Relaxed structures from a DFT study of Re on Al's site in AlN (P63mc)

They can include metastable forms and reference structures, such as a clean host or a free molecule. Learned potentials proposed many of the starting structures, and made any amorphous part.

A periodic cell (Al79N80Re, charge -2), relaxed in HSE06:
160
Lattice="-12.4285 0 0 6.2142 -5.3817 9.9579 -1.5536 13.4542 0" pbc="T T T"
Al -12.43 1.78 0.005
Al -9.341 1.776 0.014
Al -3.088 1.777 0.016
Al -10.88 4.485 0.007
Al -1.551 4.489 0.009
Al -12.433 7.196 0.013
Al -9.327 7.182 0.003
Al -6.211 7.183 0.002
Al -3.101 7.198 0.014
Al -10.888 9.873 0.004
Al -7.768 9.869 0.004
Al -4.649 9.872 0.003
Al -9.338 12.544 0.016
Al -6.198 12.544 0.016
N -10.843 -0.88 1.813
N -1.585 -0.879 1.814
N -1.553 9.829 1.811
N -7.776 -0.916 1.91
N -4.652 -0.915 1.911
N -9.337 1.786 1.909
N -6.214 1.785 1.883
N -3.09 1.789 1.912
N -0.001 1.802 1.901
N -10.878 4.489 1.903
N -7.765 4.479 1.877
N -4.662 4.481 1.879
N -1.551 4.496 1.906
N -9.323 7.176 1.9
N -6.215 7.177 1.899
N -3.108 7.191 1.908
N 0.004 7.192 1.907
N -10.87 9.861 1.898
N -7.768 9.86 1.901
N -4.666 9.861 1.898
Al -10.917 0.829 2.499
Al -1.513 0.83 2.501
Al -7.779 0.883 2.474
Al -4.648 0.884 2.476
Al -9.324 3.577 2.471
Al -6.212 3.579 2.464
Al -3.104 3.582 2.475
Al -0.002 3.58 2.489
Al -10.884 6.287 2.484
Al -7.768 6.274 2.469
Al -4.653 6.281 2.47
Al -1.553 6.3 2.487
Al -9.33 8.976 2.487
Al -6.206 8.976 2.486
Al -3.07 9.038 2.497
Al -0.038 9.039 2.498
Al -10.951 11.658 2.498
Al -7.768 11.66 2.487
Al -4.584 11.658 2.498
Re -1.553 11.659 3.149
N -9.271 -1.793 4.414
N -6.214 -1.795 4.389
N -3.157 -1.792 4.414
N -7.76 0.9 4.384
N -4.668 0.902 4.388
N -1.583 0.945 4.419
N 1.582 0.944 4.416
N -9.309 3.6 4.373
N -6.216 3.585 4.369
N -3.117 3.603 4.381
N -0.001 3.587 4.391
N -7.766 6.281 4.37
N -4.672 6.264 4.372
N -1.553 6.267 4.392
N 1.562 6.262 4.382
N -3.133 8.918 4.412
N 0.025 8.917 4.413
N -9.32 8.968 4.386
N -6.216 8.971 4.385
N 0 -1.797 5.003
Al -7.746 -0.893 4.983
Al -4.683 -0.892 4.983
Al -1.641 -0.846 5.013
Al 1.641 -0.846 5.013
Al -9.3 1.816 4.973
Al -6.216 1.796 4.967
Al -3.127 1.819 4.979
Al 0.001 1.79 4.986
Al -7.763 4.49 4.955
Al -4.67 4.484 4.962
Al -1.556 4.478 4.974
Al 1.559 4.474 4.965
Al -3.12 7.145 4.976
Al 0.011 7.145 4.981
Al -9.323 7.175 4.959
Al -6.212 7.179 4.956
Al -1.553 9.759 5.014
Al -7.768 9.869 4.969
Al -4.657 9.867 4.98
Al 1.549 9.867 4.981
N -7.763 4.485 6.848
N -6.21 7.178 6.849
N 0 -3.671 6.929
N -6.215 -3.585 6.865
N -3.106 -3.59 6.883
N 3.106 -3.59 6.884
N -7.753 -0.892 6.889
N -4.676 -0.892 6.889
N -1.619 -0.86 6.93
N 1.62 -0.859 6.929
N -6.215 1.795 6.868
N -3.123 1.811 6.886
N 0.001 1.795 6.893
N 3.124 1.807 6.876
N -4.665 4.482 6.858
N -1.555 4.48 6.879
N 1.556 4.476 6.861
N -9.324 7.175 6.852
N -3.112 7.152 6.877
N 0.005 7.152 6.88
Al 0.001 -1.798 7.312
Al -7.766 6.281 7.434
Al -6.215 -1.798 7.477
Al -3.127 -1.797 7.487
Al 3.127 -1.797 7.488
Al -7.764 0.901 7.474
Al -4.668 0.901 7.474
Al -1.567 0.915 7.483
Al 1.571 0.916 7.485
Al -6.215 3.589 7.454
Al -3.116 3.598 7.471
Al 0.004 3.59 7.469
Al 3.114 3.595 7.457
Al -4.668 6.271 7.459
Al -1.554 6.274 7.475
Al 1.56 6.267 7.459
Al -3.119 8.944 7.487
Al 0.012 8.944 7.488
Al -6.217 8.968 7.456
Al 3.109 8.967 7.457
N -4.669 -4.482 9.339
N 4.668 -4.483 9.34
N 0.001 -1.799 9.308
N -6.208 3.588 9.337
N 3.103 3.592 9.339
N -7.767 6.278 9.297
N -4.661 6.269 9.34
N 1.554 6.269 9.341
N -1.568 -4.498 9.383
N 1.569 -4.498 9.384
N -6.216 -1.795 9.375
N -3.121 -1.804 9.384
N 3.121 -1.803 9.385
N -4.666 0.9 9.374
N -1.556 0.91 9.381
N 1.56 0.911 9.382
N 4.662 0.903 9.374
N -3.11 3.593 9.369
N 0 3.594 9.368
N -1.554 6.279 9.375
Al 0 -3.587 9.926
Al -1.544 -0.909 9.921
Al 1.546 -0.906 9.923
Al 4.661 4.51 9.944
Al -6.236 7.163 9.945
Al 3.129 7.162 9.946

A periodic cell (Al79N80Re, charge -1, net moment 5 μB), relaxed in HSE06:
160
Lattice="-12.4285 0 0 6.2142 -5.3817 9.9579 -1.5536 13.4542 0" pbc="T T T"
Al -9.332 1.787 0.016
Al -3.096 1.789 0.017
Al -10.877 4.486 0.007
Al -1.552 4.49 0.008
Al -12.427 7.184 0.007
Al -9.324 7.179 0.005
Al -6.214 7.181 0.008
Al -3.106 7.186 0.011
Al -7.768 9.867 0.002
Al -9.328 12.546 0.013
Al -6.207 12.547 0.013
N -10.719 -0.805 1.801
N -1.708 -0.805 1.802
N -1.553 9.682 1.797
N -7.753 -0.91 1.909
N -4.675 -0.908 1.91
N -9.316 1.812 1.912
N -6.214 1.788 1.901
N -3.11 1.815 1.913
N 0 1.805 1.895
N -10.873 4.484 1.906
N -7.764 4.489 1.899
N -4.668 4.484 1.899
N -1.552 4.492 1.906
N -9.32 7.174 1.904
N -6.217 7.178 1.906
N -3.122 7.161 1.908
N 0.017 7.161 1.905
N -10.867 9.86 1.893
N -7.768 9.861 1.903
N -4.668 9.861 1.894
Al -10.878 0.896 2.496
Al -7.773 0.888 2.483
Al -4.654 0.89 2.484
Al -1.55 0.896 2.498
Al -9.316 3.592 2.487
Al -6.215 3.581 2.481
Al -3.109 3.597 2.487
Al -0.001 3.588 2.489
Al -10.872 6.275 2.491
Al -7.767 6.279 2.485
Al -4.666 6.274 2.486
Al -1.552 6.29 2.487
Al -9.324 8.97 2.487
Al -6.212 8.972 2.488
Al -3.106 8.972 2.494
Al 0 8.972 2.494
Al -10.881 11.658 2.496
Al -7.768 11.657 2.494
Al -4.654 11.658 2.496
Re -1.552 11.656 2.632
N -9.316 -1.788 4.406
N -6.214 -1.794 4.395
N -3.112 -1.788 4.406
N -7.766 0.895 4.389
N -4.661 0.897 4.391
N -1.561 0.901 4.408
N 1.56 0.9 4.406
N -9.318 3.591 4.388
N -6.215 3.586 4.384
N -3.108 3.592 4.389
N -0.002 3.582 4.391
N -7.768 6.282 4.385
N -4.664 6.276 4.388
N -1.553 6.276 4.391
N 1.555 6.274 4.39
N -9.326 8.973 4.389
N -6.21 8.974 4.389
N -3.105 8.96 4.404
N -0.002 8.959 4.403
N 0 -1.795 4.718
Al -7.764 -0.896 4.984
Al -4.664 -0.896 4.983
Al -1.578 -0.883 5.038
Al 1.577 -0.883 5.038
Al -9.316 1.796 4.976
Al -6.215 1.79 4.971
Al -3.111 1.799 4.98
Al 0 1.785 4.986
Al -7.766 4.486 4.969
Al -4.662 4.483 4.969
Al -1.553 4.483 4.977
Al 1.552 4.48 4.971
Al -9.323 7.178 4.971
Al -6.212 7.179 4.97
Al -3.108 7.17 4.978
Al 0.001 7.17 4.98
Al -1.553 9.836 5.038
Al -7.768 9.869 4.973
Al -4.651 9.871 4.983
Al 1.544 9.871 4.983
N -6.214 -3.583 6.867
N -3.102 -3.586 6.883
N 0 -3.625 6.938
N 3.102 -3.586 6.883
N -7.763 -0.895 6.887
N -4.665 -0.896 6.886
N -1.582 -0.88 6.937
N 1.582 -0.88 6.937
N -6.214 1.789 6.871
N -3.111 1.799 6.884
N 0 1.792 6.89
N 3.112 1.795 6.876
N -7.766 4.483 6.865
N -4.659 4.481 6.863
N -1.553 4.484 6.878
N 1.55 4.479 6.864
N -9.324 7.177 6.867
N -6.211 7.178 6.866
N -3.107 7.169 6.877
N 0 7.169 6.878
Al 0 -1.796 7.442
Al -7.767 6.28 7.449
Al -6.214 -1.793 7.472
Al -3.118 -1.796 7.49
Al 3.118 -1.795 7.491
Al -7.767 0.899 7.473
Al -4.662 0.898 7.472
Al -1.559 0.908 7.489
Al 1.561 0.908 7.489
Al -6.209 3.584 7.451
Al -3.109 3.591 7.468
Al 0 3.588 7.469
Al 3.105 3.588 7.453
Al -4.659 6.272 7.453
Al -1.553 6.278 7.472
Al 1.551 6.271 7.454
Al -6.215 8.976 7.455
Al -3.115 8.956 7.491
Al 0.008 8.957 7.492
Al 3.108 8.975 7.455
N -4.665 -4.47 9.34
N 4.665 -4.47 9.341
N -6.2 3.582 9.336
N 3.094 3.584 9.338
N -7.767 6.279 9.336
N -4.652 6.267 9.338
N 1.544 6.268 9.34
N -1.564 -4.494 9.388
N 1.564 -4.493 9.388
N -6.215 -1.788 9.371
N -3.114 -1.798 9.385
N 0 -1.798 9.365
N 3.114 -1.796 9.386
N -4.66 0.897 9.371
N -1.554 0.904 9.385
N 1.554 0.905 9.384
N 4.661 0.903 9.374
N -3.105 3.588 9.367
N -0.003 3.589 9.368
N -1.554 6.278 9.37
Al 4.661 4.472 9.918
Al -6.204 7.182 9.92
Al 3.097 7.182 9.921
Al -6.215 -3.589 9.953
Al 0 -3.593 9.955
Al -1.552 -0.9 9.951
Al 1.551 -0.899 9.952
Al -4.664 4.485 9.951
Al 1.556 4.486 9.952

A periodic cell (Al79N80Re), relaxed in HSE06:
160
Lattice="-12.4285 0 0 6.2142 -5.3817 9.9579 -1.5536 13.4542 0" pbc="T T T"
Al -12.459 1.843 0.026
Al -9.291 1.842 0.026
Al -6.211 1.795 -0.001
Al -3.111 1.798 -0.001
Al -7.756 4.496 0.005
Al -4.663 4.483 0.003
Al -1.563 4.498 0.001
Al -12.43 7.172 -0.001
Al -9.31 7.16 0.006
Al -6.211 7.175 0.004
Al -3.12 7.163 0.005
Al -10.85 9.816 0.027
Al -1.58 9.817 0.026
Al -7.762 9.862 0.004
Al -4.665 9.863 0.003
Al -9.271 12.56 0.028
Al -6.214 12.559 0.005
Al -3.157 12.561 0.027
N -10.875 -0.897 1.819
N -7.756 -0.893 1.911
N -4.66 -0.896 1.905
N -1.565 -0.893 1.91
N -9.311 1.804 1.909
N -6.212 1.794 1.899
N -3.109 1.795 1.899
N -0.01 1.804 1.909
N -10.875 4.485 1.899
N -7.764 4.489 1.909
N -4.661 4.486 1.907
N -1.556 4.487 1.901
N -9.315 7.169 1.909
N -6.213 7.174 1.908
N -3.113 7.17 1.909
N -0.001 7.173 1.9
N -10.872 9.852 1.91
N -7.763 9.864 1.908
N -4.664 9.864 1.907
N -1.556 9.853 1.909
Al -10.875 0.878 2.444
Al -10.893 11.67 2.446
Al -1.536 11.67 2.446
Al -7.765 0.899 2.496
Al -4.661 0.898 2.493
Al -1.556 0.899 2.496
Al -9.323 3.593 2.495
Al -6.213 3.585 2.49
Al -3.106 3.588 2.49
Al 0 3.594 2.497
Al -10.876 6.277 2.488
Al -7.762 6.28 2.505
Al -4.665 6.278 2.504
Al -1.554 6.278 2.491
Al -9.318 8.967 2.495
Al -6.213 8.964 2.502
Al -3.111 8.967 2.495
Al 0 8.966 2.496
Al -7.764 11.659 2.497
Al -4.664 11.659 2.497
N -9.326 -1.792 4.366
N -6.213 -1.792 4.393
N -3.109 -1.792 4.392
N 0.004 -1.792 4.366
N -7.766 0.899 4.392
N -4.661 0.898 4.393
N -1.555 0.899 4.392
N 1.553 0.892 4.364
N -9.325 3.59 4.391
N -6.214 3.583 4.387
N -3.105 3.586 4.389
N 0 3.591 4.394
N -7.76 6.282 4.415
N -4.668 6.281 4.414
N -1.553 6.277 4.389
N 1.552 6.278 4.387
N -9.322 8.97 4.388
N -6.214 8.961 4.413
N -3.107 8.97 4.389
N 0 8.968 4.393
Al -7.775 -0.898 4.968
Al -4.66 -0.896 4.983
Al -1.546 -0.898 4.968
Al 1.553 -0.897 4.963
Al -9.328 1.789 4.967
Al -6.214 1.792 4.983
Al -3.106 1.792 4.981
Al 0.005 1.791 4.968
Al -7.768 4.474 4.976
Al -4.66 4.474 4.976
Al -1.554 4.484 4.982
Al 1.553 4.486 4.982
Al -9.329 7.18 4.975
Al -6.214 7.175 5.02
Al -3.1 7.18 4.976
Al 0 7.175 4.979
Al -7.775 9.87 4.977
Al -4.654 9.87 4.977
Al -1.552 9.873 4.97
Al 1.552 9.873 4.97
N -6.228 -3.577 6.867
N -3.093 -3.578 6.868
N 0 -3.586 6.876
N 3.107 -3.585 6.875
N -7.774 -0.894 6.872
N -4.66 -0.898 6.884
N -1.547 -0.896 6.871
N 1.553 -0.898 6.87
N -6.214 1.792 6.884
N -3.104 1.788 6.88
N 0.004 1.794 6.873
N 3.101 1.789 6.871
N -7.77 4.465 6.868
N -4.658 4.465 6.868
N -1.554 4.484 6.883
N 1.554 4.486 6.883
N -9.337 7.183 6.866
N -3.092 7.182 6.867
N 0 7.176 6.877
N -6.214 7.175 6.981
Al -6.222 -1.786 7.466
Al -3.099 -1.786 7.467
Al 0.002 -1.793 7.464
Al 3.104 -1.792 7.463
Al -7.773 0.898 7.463
Al -4.659 0.897 7.471
Al -1.547 0.895 7.464
Al 1.552 0.893 7.464
Al -6.214 3.588 7.47
Al -3.103 3.578 7.472
Al 0.001 3.585 7.469
Al 3.102 3.577 7.468
Al -7.817 6.25 7.454
Al -4.612 6.249 7.455
Al -1.547 6.279 7.47
Al 1.548 6.28 7.47
Al -6.214 9.027 7.457
Al -3.106 8.97 7.466
Al 0 8.971 7.462
Al 3.107 8.971 7.466
N -4.661 -4.294 9.335
N -4.501 6.184 9.334
N 4.5 6.185 9.333
N -1.556 -4.486 9.372
N 1.554 -4.484 9.366
N 4.663 -4.485 9.372
N -6.229 -1.765 9.366
N -3.092 -1.765 9.368
N 0.001 -1.795 9.369
N 3.105 -1.791 9.368
N -4.659 0.901 9.372
N -1.543 0.897 9.367
N 1.548 0.888 9.368
N 4.654 0.904 9.367
N -6.215 3.592 9.373
N -3.09 3.562 9.373
N 0.001 3.583 9.37
N 3.089 3.562 9.37
N -1.532 6.274 9.37
N 1.533 6.275 9.37
Re -6.214 7.177 9.548
Al -4.661 -0.893 9.956

A periodic cell (Al79N80Re, charge +2, net moment 2 μB), relaxed in HSE06:
160
Lattice="-12.4285 0 0 6.2142 -5.3817 9.9579 -1.5536 13.4542 0" pbc="T T T"
Al -12.428 1.797 0.001
Al -9.327 1.792 0.01
Al -6.214 1.753 0.006
Al -3.102 1.791 0.01
Al -10.885 4.492 0.008
Al -7.804 4.508 0.007
Al -4.625 4.507 0.006
Al -1.543 4.491 0.009
Al -12.428 7.176 0.003
Al -9.332 7.184 0.009
Al -6.215 7.185 0.012
Al -3.097 7.181 0.008
Al -10.874 9.864 0.002
Al -7.769 9.864 0.002
Al -4.662 9.864 0.001
Al -1.552 9.867 0.012
Al -9.321 12.545 0.006
Al -6.215 12.545 0.005
Al -12.429 12.556 0.011
Al -3.106 12.556 0.01
N -10.876 -0.897 1.929
N -7.764 -0.892 1.9
N -4.664 -0.892 1.9
N -1.552 -0.897 1.928
N -9.317 1.798 1.9
N -6.214 1.805 1.883
N -3.111 1.798 1.9
N 0 1.799 1.9
N -10.871 4.484 1.901
N -7.759 4.481 1.883
N -4.67 4.48 1.883
N -1.556 4.484 1.901
N -9.318 7.172 1.902
N -6.215 7.174 1.9
N -3.11 7.169 1.902
N 0.001 7.17 1.902
N -10.87 9.864 1.903
N -7.767 9.866 1.9
N -4.665 9.864 1.902
N -1.554 9.867 1.931
Al -10.874 0.912 2.48
Al -7.767 0.9 2.489
Al -4.662 0.9 2.489
Al -1.554 0.912 2.479
Al -9.32 3.591 2.491
Al -6.215 3.59 2.502
Al -3.109 3.591 2.49
Al 0.001 3.594 2.491
Al -10.872 6.277 2.492
Al -7.766 6.28 2.494
Al -4.666 6.278 2.492
Al -1.553 6.277 2.491
Al -9.316 8.965 2.491
Al -6.219 8.967 2.491
Al -3.12 8.96 2.48
Al 0.013 8.959 2.479
Al -10.862 11.654 2.479
Al -7.768 11.657 2.487
Al -4.674 11.654 2.478
Al -1.554 11.66 2.486
N -9.309 -1.799 4.387
N -6.214 -1.797 4.387
N -3.12 -1.799 4.386
N -7.765 0.9 4.387
N -4.665 0.901 4.386
N -1.557 0.913 4.386
N 1.557 0.913 4.387
N -9.315 3.594 4.387
N -6.216 3.589 4.39
N -3.113 3.595 4.386
N 0.001 3.593 4.391
N -7.767 6.276 4.389
N -4.666 6.274 4.388
N -1.554 6.279 4.391
N 1.558 6.276 4.391
N -9.318 8.966 4.393
N -6.217 8.966 4.392
N -3.119 8.96 4.389
N 0.011 8.96 4.389
N 0 -1.793 4.472
Al -1.595 -0.872 4.89
Al 1.595 -0.872 4.89
Al -1.554 9.818 4.89
Al -7.755 -0.892 4.968
Al -4.674 -0.891 4.968
Al -9.308 1.809 4.972
Al -6.215 1.799 4.983
Al -3.12 1.808 4.97
Al 0 1.808 4.97
Al -7.765 4.489 4.986
Al -4.666 4.486 4.984
Al -1.556 4.486 4.976
Al 1.558 4.486 4.978
Al -9.318 7.171 4.98
Al -6.218 7.171 4.981
Al -3.114 7.158 4.972
Al 0.006 7.159 4.972
Al -7.768 9.864 4.977
Al -4.672 9.859 4.97
Al 1.565 9.859 4.97
N -6.214 -3.584 6.882
N -3.107 -3.587 6.879
N 0 -3.644 6.861
N 3.107 -3.588 6.879
N -7.76 -0.888 6.871
N -4.668 -0.888 6.871
N -1.602 -0.868 6.86
N 1.603 -0.869 6.86
N -6.215 1.798 6.881
N -3.117 1.802 6.872
N 0 1.791 6.876
N 3.118 1.803 6.875
N -7.764 4.489 6.886
N -4.666 4.484 6.883
N -1.556 4.48 6.877
N 1.558 4.479 6.881
N -9.319 7.173 6.884
N -6.214 7.175 6.884
N -3.111 7.161 6.876
N 0.003 7.16 6.877
Re 0 -1.793 7.314
Al -6.214 -1.792 7.468
Al -3.185 -1.818 7.489
Al 3.185 -1.819 7.488
Al -7.759 0.905 7.473
Al -4.669 0.906 7.472
Al -1.572 0.98 7.488
Al 1.572 0.98 7.489
Al -6.217 3.59 7.478
Al -3.115 3.599 7.47
Al 0 3.603 7.468
Al 3.118 3.601 7.475
Al -7.766 6.278 7.479
Al -4.672 6.268 7.475
Al -1.555 6.267 7.47
Al 1.564 6.267 7.473
Al -3.169 8.912 7.488
Al 0.062 8.912 7.488
Al -6.228 8.959 7.473
Al 3.121 8.958 7.472
N 0 -1.793 9.284
N -4.659 -4.485 9.375
N -1.556 -4.485 9.365
N 1.555 -4.486 9.364
N 4.659 -4.485 9.374
N -6.214 -1.792 9.365
N -3.11 -1.794 9.364
N 3.109 -1.794 9.364
N -4.66 0.897 9.368
N -1.554 0.901 9.364
N 1.553 0.901 9.364
N 4.66 0.896 9.369
N -6.217 3.589 9.38
N -3.107 3.588 9.368
N 0 3.586 9.366
N 3.11 3.589 9.377
N -7.768 6.28 9.386
N -4.663 6.28 9.377
N -1.554 6.279 9.367
N 1.556 6.279 9.376

A periodic cell (Al79N80Re, charge +3, net moment 1 μB), relaxed in HSE06:
160
Lattice="-12.4285 0 0 6.2142 -5.3817 9.9579 -1.5536 13.4542 0" pbc="T T T"
Al -6.196 1.807 0.001
Al -3.131 1.807 0.002
Al -12.528 1.864 0.03
Al -9.238 1.863 0.017
Al -10.879 4.497 0.004
Al -7.758 4.499 0.005
Al -4.663 4.489 0.01
Al -1.569 4.499 0.002
Al -12.433 7.151 0
Al -9.312 7.158 0.003
Al -6.213 7.174 0.013
Al -3.117 7.164 0.006
Al -10.865 9.746 0.029
Al -1.566 9.775 0.019
Al -7.758 9.854 0.007
Al -4.67 9.858 0.006
Al -9.22 12.598 0.017
Al -3.19 12.594 0.02
N -10.87 -0.894 1.784
N -7.765 -0.895 1.885
N -4.659 -0.895 1.893
N -1.549 -0.894 1.89
N -9.32 1.795 1.884
N -6.218 1.79 1.895
N -3.105 1.791 1.896
N -0.003 1.793 1.897
N -10.877 4.482 1.899
N -7.768 4.484 1.906
N -4.661 4.484 1.911
N -1.554 4.484 1.899
N -9.321 7.173 1.906
N -6.213 7.176 1.922
N -3.107 7.176 1.908
N -0.001 7.178 1.897
N -10.876 9.865 1.898
N -7.768 9.868 1.908
N -4.659 9.869 1.908
N -1.55 9.869 1.89
Al -7.757 0.906 2.504
Al -4.66 0.9 2.492
Al -1.566 0.905 2.508
Al -10.871 0.985 2.517
Al -9.321 3.608 2.496
Al -6.213 3.587 2.49
Al -3.107 3.587 2.492
Al -0.006 3.608 2.501
Al -10.878 6.277 2.49
Al -7.768 6.277 2.497
Al -4.659 6.274 2.497
Al -1.553 6.276 2.491
Al -9.308 8.956 2.498
Al -6.213 8.969 2.497
Al -3.118 8.96 2.495
Al -0.002 8.955 2.506
Al -10.797 11.622 2.517
Al -1.617 11.624 2.511
Al -7.749 11.657 2.496
Al -4.673 11.659 2.496
N -9.332 -1.785 4.374
N -6.219 -1.786 4.388
N -3.102 -1.786 4.389
N 0.011 -1.786 4.373
N -7.773 0.897 4.387
N -4.661 0.897 4.388
N -1.551 0.896 4.391
N 1.553 0.887 4.373
N -9.327 3.58 4.388
N -6.215 3.582 4.392
N -3.103 3.583 4.391
N 0.001 3.583 4.39
N -7.771 6.277 4.415
N -4.657 6.278 4.419
N -1.549 6.276 4.391
N 1.55 6.276 4.388
N -9.328 8.976 4.392
N -6.214 8.976 4.417
N -3.099 8.977 4.392
N -0.001 8.972 4.391
Al -6.214 7.176 4.945
Al -7.767 -0.888 4.987
Al -4.66 -0.89 4.979
Al -1.553 -0.888 4.987
Al 1.552 -0.893 4.999
Al -9.319 1.792 4.988
Al -6.212 1.788 4.979
Al -3.108 1.791 4.982
Al -0.006 1.796 4.989
Al -7.771 4.466 4.964
Al -4.657 4.464 4.961
Al -1.552 4.48 4.978
Al 1.55 4.482 4.979
Al -9.338 7.18 4.964
Al -3.088 7.18 4.962
Al 0.001 7.172 4.977
Al -7.782 9.88 4.966
Al -4.647 9.88 4.964
Al -1.546 9.869 4.985
Al 1.546 9.866 4.984
N -6.224 -3.58 6.882
N -3.098 -3.579 6.881
N 0.002 -3.58 6.879
N 3.103 -3.58 6.878
N -7.775 -0.897 6.878
N -4.662 -0.898 6.878
N -1.547 -0.897 6.879
N 1.552 -0.895 6.881
N -6.217 1.787 6.879
N -3.105 1.788 6.881
N 0.004 1.791 6.88
N 3.101 1.789 6.88
N -7.77 4.472 6.878
N -4.659 4.472 6.883
N -1.552 4.481 6.881
N 1.553 4.484 6.879
N -9.331 7.183 6.877
N -6.209 7.178 6.92
N -3.096 7.181 6.881
N 0.001 7.179 6.878
Al -7.796 6.262 7.341
Al -4.63 6.26 7.32
Al -6.214 9.006 7.328
Al -6.22 -1.775 7.461
Al -3.104 -1.773 7.458
Al 0.002 -1.788 7.476
Al 3.102 -1.788 7.476
Al -7.774 0.897 7.468
Al -4.659 0.897 7.466
Al -1.548 0.898 7.47
Al 1.55 0.897 7.48
Al -6.217 3.57 7.454
Al -3.092 3.573 7.461
Al 0.002 3.582 7.47
Al 3.093 3.577 7.46
Al -1.538 6.268 7.454
Al 1.543 6.272 7.455
Al -3.094 8.98 7.45
Al 0 8.972 7.463
Al 3.092 8.978 7.455
N -7.752 6.297 9.333
N -4.698 -4.485 9.373
N -1.559 -4.486 9.359
N 1.549 -4.491 9.364
N 4.652 -4.484 9.363
N -6.218 -1.782 9.363
N -3.111 -1.784 9.362
N -0.003 -1.793 9.374
N 3.103 -1.792 9.373
N -4.66 0.9 9.369
N -1.549 0.898 9.372
N 1.549 0.897 9.378
N 4.653 0.902 9.368
N -6.219 3.585 9.363
N -3.099 3.582 9.368
N 0.001 3.585 9.374
N 3.101 3.59 9.366
N -4.673 6.252 9.386
N -1.55 6.267 9.36
N 1.556 6.27 9.361
Re -6.187 7.188 9.858
Al 0.004 7.175 9.954

A periodic cell (Al79N80Re, charge +4), relaxed in HSE06:
160
Lattice="-12.4285 0 0 6.2142 -5.3817 9.9579 -1.5536 13.4542 0" pbc="T T T"
Al -6.187 1.812 0.002
Al -3.135 1.814 0.001
Al -12.54 1.874 0.026
Al -9.21 1.873 0.027
Al -10.874 4.497 0.003
Al -7.754 4.503 0.005
Al -4.662 4.491 0.011
Al -1.568 4.5 0
Al -9.311 7.158 0.001
Al -6.213 7.175 0.015
Al -3.119 7.158 0.005
Al -10.865 9.732 0.024
Al -1.564 9.731 0.025
Al -7.757 9.855 0.006
Al -4.672 9.856 0.007
Al -9.205 12.614 0.023
Al -3.225 12.616 0.024
N -10.874 -0.896 1.749
N -7.77 -0.893 1.885
N -4.66 -0.893 1.889
N -1.551 -0.893 1.885
N -9.321 1.792 1.887
N -6.218 1.789 1.895
N -3.102 1.79 1.894
N -0.002 1.792 1.885
N -10.876 4.481 1.898
N -7.768 4.483 1.906
N -4.66 4.482 1.911
N -1.553 4.484 1.895
N -9.322 7.173 1.904
N -6.214 7.177 1.928
N -3.106 7.174 1.906
N 0 7.181 1.894
N -10.878 9.867 1.886
N -7.77 9.87 1.907
N -4.659 9.871 1.908
N -1.55 9.867 1.887
Al -7.753 0.908 2.513
Al -4.659 0.902 2.493
Al -1.569 0.909 2.513
Al -10.876 1.034 2.539
Al -9.319 3.615 2.499
Al -6.211 3.586 2.49
Al -3.105 3.587 2.491
Al -0.007 3.617 2.5
Al -10.878 6.277 2.489
Al -7.77 6.275 2.494
Al -4.657 6.271 2.494
Al -1.552 6.275 2.489
Al -9.304 8.951 2.495
Al -6.214 8.971 2.494
Al -3.125 8.951 2.496
Al 0 8.95 2.51
Al -10.761 11.596 2.536
Al -1.668 11.596 2.537
Al -7.744 11.658 2.497
Al -4.684 11.658 2.498
N -9.333 -1.785 4.375
N -6.221 -1.783 4.386
N -3.1 -1.783 4.387
N 0.01 -1.786 4.376
N -7.773 0.897 4.391
N -4.659 0.897 4.387
N -1.548 0.896 4.39
N 1.552 0.886 4.376
N -9.329 3.577 4.389
N -6.216 3.58 4.392
N -3.101 3.581 4.389
N 0.002 3.58 4.387
N -7.777 6.275 4.417
N -4.653 6.276 4.419
N -1.548 6.275 4.388
N 1.548 6.275 4.388
N -9.332 8.979 4.389
N -6.215 8.982 4.416
N -3.097 8.979 4.39
N 0 8.973 4.39
Al -6.215 7.176 4.916
Al -7.765 -0.885 4.993
Al -4.66 -0.887 4.98
Al -1.557 -0.883 4.995
Al 1.552 -0.892 5.004
Al -9.317 1.793 4.995
Al -6.21 1.786 4.98
Al -3.108 1.791 4.982
Al -0.01 1.799 4.998
Al -7.772 4.46 4.957
Al -4.655 4.459 4.953
Al -1.551 4.479 4.977
Al 1.548 4.481 4.979
Al -9.345 7.182 4.956
Al -3.084 7.181 4.955
Al 0 7.171 4.978
Al -7.785 9.884 4.959
Al -4.643 9.884 4.959
Al -1.544 9.864 4.991
Al 1.544 9.864 4.99
N -6.225 -3.58 6.88
N -3.097 -3.581 6.881
N 0.004 -3.579 6.88
N 3.103 -3.579 6.879
N -7.774 -0.898 6.88
N -4.66 -0.899 6.877
N -1.547 -0.897 6.883
N 1.553 -0.895 6.881
N -6.216 1.786 6.879
N -3.104 1.788 6.881
N 0.004 1.792 6.883
N 3.101 1.789 6.883
N -7.771 4.472 6.882
N -4.66 4.472 6.881
N -1.551 4.482 6.879
N 1.552 4.483 6.879
N -9.332 7.184 6.88
N -6.215 7.176 6.886
N -3.097 7.184 6.88
N 0 7.18 6.879
Al -7.792 6.265 7.27
Al -4.637 6.264 7.268
Al -6.215 8.998 7.274
Al -6.214 3.566 7.446
Al -3.091 8.981 7.449
Al 3.09 8.982 7.449
Al -6.217 -1.773 7.457
Al -3.103 -1.773 7.459
Al 0.003 -1.786 7.479
Al 3.102 -1.786 7.477
Al -7.773 0.896 7.468
Al -4.657 0.896 7.464
Al -1.548 0.899 7.473
Al 1.549 0.897 7.483
Al -3.09 3.573 7.455
Al 0 3.582 7.471
Al 3.089 3.575 7.459
Al -1.539 6.268 7.45
Al 1.539 6.269 7.451
Al 0 8.972 7.463
N -4.661 -4.544 9.375
N -1.55 -4.482 9.358
N 1.553 -4.491 9.364
N 4.657 -4.481 9.357
N -6.211 -1.786 9.359
N -3.109 -1.787 9.363
N -0.001 -1.791 9.375
N 3.105 -1.79 9.372
N -4.657 0.899 9.367
N -1.549 0.901 9.374
N 1.548 0.897 9.38
N 4.656 0.903 9.368
N -6.215 3.585 9.358
N -3.101 3.589 9.364
N 0 3.586 9.376
N 3.099 3.589 9.366
N -7.717 6.31 9.375
N -4.712 6.31 9.375
N -1.555 6.269 9.359
N 1.555 6.269 9.359
Re -6.215 7.177 9.898
Al -6.214 1.761 9.956
Al 0 7.176 9.951
